Calculated properties

When MgO (Fm-3m) is measured, the mean surface energy is 1 J/m² (298 K, in vacuum). We ran LDA on the B4 MgO (11-20) surface (6.6 Å thick layer) (remark: doubtful: it includes the strain energy of another functional's geometry) and found that its surface energy per unit area is 1.74 J m-2. When the Mg2HgZnTe4 (11-20) surface (space group R3m) (6.9 Å thick layer) is calculated with RPBE (remark: doubtful: it includes the strain energy of another functional's geometry), the surface energy per unit area is 0.22 J m-2. We ran r2SCAN on the C49 ZrSi2 (110) surface (3.6 Å thick layer) (remark: doubtful: it includes the strain energy of another functional's geometry) and found that its surface energy per unit area is 1.97 J m-2. When the (11-20) surface of Ga2AsSb (space group P3m1) (4.2 Å film) is calculated with PBE, the surface energy per unit area is 0.33 J m-2. We ran PBE on the GeSi3C4 (010) surface (space group Cm) (5.7 Å thick layer) and found that its surface energy per unit area is 1.00 J m-2. When the (110) surface of Si2N2O (space group Cmc21) (4.7 Å film) is calculated with PBE+D4 (remark: doubtful: it includes the strain energy of another functional's geometry), the surface energy per unit area is 2.01 J m-2. We ran MACE-MPA-0 (machine-learned potential) on the TaNbC2 (11-20) surface (space group P-6m2) (4.6 Å thick layer) and found that its surface energy per unit area is 2.31 J m-2. When the BaTlSiH (11-20) surface (space group P3m1) (6.8 Å thick layer) is calculated with PBEsol, the surface energy per unit area is 0.74 J m-2. We ran MACE-MPA-0+D3(BJ) (machine-learned potential) on the ZrS2 (100) surface (space group Pca2_1) (12.8 Å thick layer) and found that its surface energy per unit area is 1.26 J m-2. When the (11-20) surface of LiBSe2 (space group P3m1) (8.8 Å film) is calculated with PBE (remark: doubtful: it includes the strain energy of another functional's geometry), the surface energy per unit area is -0.55 J m-2. When the (100) surface of Zr2O2STe (space group P21) (11.6 Å film) is calculated with MACE-MPA-0 (machine-learned potential), the surface energy per unit area is 0.64 J m-2. When the (11-20) surface of InAlAsSb (space group R3m) (5.8 Å film) is calculated with LDA (remark: doubtful: it includes the strain energy of another functional's geometry), the surface energy per unit area is 0.65 J m-2.